Calculated properties

Formula; Symmetry; Case; Method; Result
Ge2 Sb2 Se2 Te3; No. 8; -0.75% biaxial strain in the (100) plane; r2SCAN meta-GGA; "E_strain 0.871 meV/atom; mean in-plane stress σ∥ (positive = tensile) -0.317 GPa"
Ge1 Si4; No. 160; -1.5% uniaxial strain along [11-20]; SevenNet-l3i5 (machine-learned potential); "E_strain 1.791 meV/atom; uniaxial stress (tension positive) -1.809 GPa"
ScInGa2O6; P-3m1; -3% biaxial strain in the (10-10) plane, other dimensions held; DFT (PBEsol); "E_strain 29.73 meV/atom; mean in-plane stress σ∥ (positive = tensile) -14.53 GPa"
hcp yttrium; No. 194; +0.75% uniaxial strain along [11-20]; PET-OMat-S (machine-learned potential); "E_strain 0.302 meV/atom; uniaxial stress (tension positive) 0.367 GPa"
indium(III) antimonide; -; -2% uniaxial strain along [001]; optB88-vdW; "E_strain 1.429 meV/atom; uniaxial stress (tension positive) -0.627 GPa"
As3 Ga2 In3 P2; No. 160; +1% biaxial strain in the (0001) plane; WC; "E_strain 1.941 meV/atom; mean in-plane stress σ∥ (positive = tensile) 1.227 GPa"
Ge2As2Te5; P-3m1; +2% biaxial strain in the (0001) plane; rev-vdW-DF2; "E_strain 5.595 meV/atom; mean in-plane stress σ∥ (positive = tensile) 1.589 GPa"
Bi1 Sb1 Te3; -; atomically thin sheet, +1.5% biaxial strain in its plane; PET-OMAD-S+D3(BJ) (machine-learned potential); "E_strain 2.481 meV/atom; average in-plane stress (tensile positive) 0.836 N/m"
Bi2 O6 Pb1 Sn1; No. 146; -1% biaxial strain in the (10-10) plane; MACE-MPA-0 (machine-learned potential); "E_strain -0.820 meV/atom; mean in-plane stress σ∥ (positive = tensile) -0.633 GPa"
Bi1 Sb5 Se3 Te6; -; atomically thin sheet, -0.75% uniaxial strain along a shortest lattice vector; DFT (PBEsol); "E_strain 0.352 meV/atom; uniaxial stress (tension positive) -0.489 N/m"
rutile (titania); -; -0.75% biaxial strain in the (001) plane; Buckingham (force field); "E_strain 1.640 meV/atom; mean in-plane stress σ∥ (positive = tensile) -3.498 GPa"
wurtzite InN; P63mc; +2.4% uniaxial strain along [0001]; WC; "E_strain 4.372 meV/atom; uniaxial stress (tension positive) 3.832 GPa"
Cr3 O8 W1; No. 6; -0.5% biaxial strain in the (001) plane; MACE-MPA-0 (machine-learned potential); "E_strain 0.332 meV/atom; mean in-plane stress σ∥ (positive = tensile) -0.920 GPa"
Ag1 W3; No. 10; -3% uniaxial strain along [010], other dimensions held; EAM (force field); "E_strain 19.86 meV/atom; uniaxial stress (tension positive) -12.88 GPa"
Ge1 Pb1 Si14; No. 111; +1.6% uniaxial strain along [001]; GFN1-xTB (tight binding); "E_strain 1.447 meV/atom; uniaxial stress (tension positive) 1.265 GPa"
Co1 O1 Pd1 S1; No. 160; +1.2% uniaxial strain along [0001]; AM05; "E_strain 2.251 meV/atom; uniaxial stress (tension positive) 4.558 GPa"